First-principles data

Q: What does DFT-PBEsol give for ordered InAl<sub>0.5</sub>Ga<sub>0.5</sub>S<sub>3</sub> in No. 1 (remark: doubtful)?
A: The harmonic mean of the directional hole effective masses is 0.556 m_e.

Task: estimate the PET-OMat-S (machine-learned potential) result for ordered SnS<sub>0.4</sub>Se<sub>0.4</sub>Te<sub>0.2</sub> in No. 160 (on the lattice of Pb5S2Se2Te) (remark: without LO-TO splitting).
Answer: highest Γ-point phonon frequency 199 cm⁻¹